Calculated properties

Crystal; Space group; System; Method; Theoretical energy gap [eV]
LaY3Sb2Se2; Pm; (100) plane strained biaxially by -0.5%; HSE; 0.00
ordered CdS0.2Se0.6Te0.2; R3m; +2.4% uniaxial strain parallel to [11-20]; AM05; 0.00
ordered Mo0.625W0.375; Cmmm; -; HSEsol; 0.00
LaCuS2; Pmma; -; vdW-DF2; 0.40
CsRbCd2As2; P-3m1; on the lattice of CsKCd2As2; r²SCAN; 0.26
ordered Cd0.2Hg0.6Zn0.2Se; Imm2; -; SOGGA11; 0.58
ordered Hf0.75Zr0.25S2; P-3m1; -; HSE06+D3(BJ); 1.50
RaSnF6; R-3; pressurized to 12 GPa; HSE; 7.86